{"compound": "4H-carborundum", "space_group": "P63mc", "system": "O(C)-F(i) pair, 4H polytype, charge 0, Cs symmetry, atom: the defect's O, with 2 Si as neighbours", "method": "r²SCAN", "remark": "may depend on the cell's size and k-points", "bond angle Si-O-Si [degrees]": 152}